formula & symmetry & case & theory & calculated largest Eg near the Fermi energy [eV] & calculated highest occupied to lowest unoccupied eigenvalue gap [eV] \\
\hline
LuGaO3 & P3m1 & Zr substituting for Lu, under -3.6% of biaxial strain in the (0001) plane (on the ordered crystal's own axes), 25% Zr & HSE06 & 3.315 & 0.000 \\
Al2H8Mg & - & ultrathin sheet & HSE06 & 5.927 & 5.927 \\